Simulation summary

LAK predicts that ZrSi₅C₆ (space group R3) has a mean electron mass of 0.50 electron masses.
PBEsol predicts that Ba₂CaMgN₈ (space group C2) has a transverse speed of sound in a polycrystal of 1.895 km/s and an elastic Debye temperature of 254.4 K.
evGW0@r2SCAN predicts that ilmenite NiTiO3 (space group R-3) (remark: not the ground state) has a calculated band gap of 4.13 eV.
PBEsol predicts that PbMg₄Se₅ (space group Imm2) has an energy of formation of -1.01 eV per atom.
PBEsol gives KZrAsO5 (space group C2/c) (remark: doubtful: two programs disagree under PBEsol) a calculated band gap of 3.03 eV.
PET-OMAD-S (machine-learned potential) gives CaAs₂ (space group P2₁/m) a bulk modulus of 52 GPa.
r2SCAN predicts that zircon-type ZrSiO₄ ((110) in-plane biaxial strain of +1.5%) has an energy relative to the unstrained cell of 4.988 meV/atom and a mean in-plane stress, positive in tension of 4.820 GPa.
r2SCAN predicts that TaMo₄ (space group R3̄m) has a density of 11.70 g/cm³, a mean distance to the nearest neighbour of 2.729 Å, a lattice constant a of 4.493 Å, a lattice constant c of 13.75 Å and a mean distance from the Ta site to its 14 nearest neighbours of 2.933 Å.